Computed values

LDA run on In5PSb4 (space group R3m) finished: formation energy from the elements = -0.10 eV/atom
rVV10 run on Al2Ge4O11 (space group P-1) finished: formation energy from the elements = -2.10 eV/atom